SrNi4O8 [R-3m] by r²SCAN => density 4.52 g/cm³, energy relative to competing phases -12 meV/atom, cohesion energy 4.70 eV atom⁻¹
Sr₂SnBi₂ [#71] by r²SCAN+rVV10 => density 6.92 g/cm³, cohesion energy 3.27 eV atom⁻¹, electronic DOS g(EF) 0.37 per eV per atom